{"compound": "Mo3VS6Se2", "space_group": "P-6m2", "system": "H(i)^{0} center, 36 atoms per supercell, pure elements as reference", "method": "TM", "remark": "doubtful: it includes the strain energy of another functional's geometry", "defect formation enthalpy ΔHf [eV]": -0.2}
{"compound": "AgIn6Au5Sn3", "space_group": "P1", "system": "V(Sn)^{0} center (site 2 of 3), 30 atoms per supercell, pure elements as reference", "method": "DFT-HSE06", "remark": "doubtful: it includes the strain energy of another functional's geometry", "defect formation enthalpy ΔHf [eV]": 0.6}
{"compound": "Ra2YOsO6", "space_group": "I4/mmm", "system": "neutral Y-on-Ra antisite, 40-atom cell, from the pure elements", "method": "DFT-PBEsol", "remark": "not the ground state; doubtful: the cell isn't fully relaxed", "defect formation enthalpy ΔHf [eV]": 0.5}
{"compound": "SrMg8Ir4", "space_group": "I4/mmm", "system": "Mg(Ir)^{0} center, 52 atoms per supercell, pure elements as reference", "method": "SCAN+rVV10", "remark": "doubtful: it includes the strain energy of another functional's geometry", "defect formation enthalpy ΔHf [eV]": 0.8}
{"compound": "InGa5P2As4", "space_group": "Cm", "system": "neutral In-on-Ga antisite (site 2 of 5), 36-atom cell, from the pure elements", "method": "r2SCAN+D3(BJ)", "remark": "doubtful: it includes the strain energy of another functional's geometry", "defect formation enthalpy ΔHf [eV]": 0.2}
{"compound": "PtPdCu6", "space_group": "P4/mmm", "system": "Cu(Pd)^{0} center, 32 atoms per supercell, pure elements as reference", "method": "BEEF-vdW", "remark": "doubtful: it includes the strain energy of another functional's geometry", "defect formation enthalpy ΔHf [eV]": 0.2}
{"compound": "monoclinic BaCO3", "space_group": "P21/m", "system": "V(C)^{0} center, 40 atoms per supercell, pure elements as reference", "method": "DFT-PBEsol", "defect formation enthalpy ΔHf [eV]": 6.5}
{"compound": "ordered Ga0.25Al0.75As", "space_group": "Cm", "system": "Al(As)^{0} center (site 1 of 8), 32 atoms per supercell, pure elements as reference", "method": "r2SCAN+D4", "remark": "doubtful", "defect formation enthalpy ΔHf [eV]": 3.9}
{"compound": "TiNb2As", "space_group": "P1", "system": "Nb(As)^{0} center, 32 atoms per supercell, pure elements as reference", "method": "PET-OMat-S (machine-learned potential)", "defect formation enthalpy ΔHf [eV]": 3.6}
{"compound": "AuTeSe", "space_group": "P2/c", "system": "neutral Au-on-Se antisite, 24-atom cell, from the pure elements", "method": "PET-OMat-S (machine-learned potential)", "defect formation enthalpy ΔHf [eV]": 0.6}
{"compound": "Zr2TiVS8", "space_group": "P-3m1", "system": "Ti(Zr)^{0} center, 36 atoms per supercell, pure elements as reference", "method": "SevenNet-0+D3(BJ) (machine-learned potential)", "defect formation enthalpy ΔHf [eV]": 0.5}
{"compound": "Rb3NbSe3Te", "space_group": "R3m", "system": "V(Nb)^{0} center, 32 atoms per supercell, pure elements as reference", "method": "DFT-HSE06", "defect formation enthalpy ΔHf [eV]": 4.0}
{"compound": "RbAg3CdC6N6", "space_group": "P312", "system": "Cd(Ag)^{0} center, 34 atoms per supercell, pure elements as reference", "method": "r2SCAN+D3(BJ)", "remark": "doubtful: it includes the strain energy of another functional's geometry", "defect formation enthalpy ΔHf [eV]": 0.8}
{"compound": "TaRuGe", "space_group": "P-6m2", "system": "V(Ge)^{0} center, 36 atoms per supercell, pure elements as reference", "method": "DFT-r2SCAN", "defect formation enthalpy ΔHf [eV]": 2.8}
{"compound": "Ga4N2PAs", "space_group": "Pm", "system": "V(P)^{0} center, 32 atoms per supercell, pure elements as reference", "method": "PET-OMAD-S (machine-learned potential)", "defect formation enthalpy ΔHf [eV]": 0.4}
{"compound": "Si6C5Ge", "space_group": "P-4m2", "system": "Li(i)^{0} center, 48 atoms per supercell, pure elements as reference", "method": "DFT-r2SCAN", "remark": "doubtful: it includes the strain energy of another functional's geometry", "defect formation enthalpy ΔHf [eV]": 0.4}